hexagonal Ca6CoN5 in P63/mcm by r2SCAN (remark: without LO-TO splitting) -> highest optical phonon frequency at Γ 701 cm⁻¹
triclinic AgSO4·H2O in P-1 by r2SCAN+rVV10 -> E above hull 0.0 meV/atom, cohesive energy per atom 3.87 eV atom⁻¹, ρ 3.79 g/cm³
Ni(SCN)2 in C2/m by r2SCAN+rVV10 -> distance between the nearest carbon and nitrogen atoms 1.16 Å, distance between the nearest carbon and sulfur atoms 1.64 Å, distance between the nearest nickel and nitrogen atoms 1.95 Å
orthorhombic Ba3CaGe2 in Ibam, p-type carriers by r2SCAN+SOC (remark: The undoped crystal's own electrons and holes change the coefficient by 10 μV/K or more up to 10¹⁸ per cm³ at 300 K, up to 10¹⁹ at 600 K and up to 10²⁰ at 900 K, and the second set's often at heavier doping and lower temperature too. Those values, of which some even have their sign reversed, hang on the gap, and on giving electrons and holes the same relaxation time. r2SCAN usually makes a gap too narrow. HSE06 gives these bands a gap of 0.33 eV) -> maximum power factor divided by relaxation time at 300 K 6.1 ×10¹⁰ W/(m K² s), maximum power factor divided by relaxation time at 600 K 16 ×10¹⁰ W/(m K² s), maximum power factor divided by relaxation time at 900 K 23 ×10¹⁰ W/(m K² s)